Calculations on Rb₂Al₂AsP (P2/c) (superlattice with a 2 + 2 repeat) with PBEsol yield a calculated energy band gap of 0.53 eV. With PBEsol, we obtain for HfTiFe₃As₂ (R3m) (superlattice with a 1 + 1 repeat) a calculated energy band gap of 0.64 eV.